crystal  space group  case  functional  remark  (2+/1+) charge transition level above the VBM [eV]  (2+/1+) charge transition level below the CBM [eV]  (1+/0) charge transition level above the VBM [eV]  (1+/0) charge transition level below the CBM [eV]
Ag2InAlO4  P-3m1  O vacancy, site 2d at 1/3 2/3 0.09  HSE06 hybrid DFT  further charges may be stable  0.31  1.73  0.77  1.28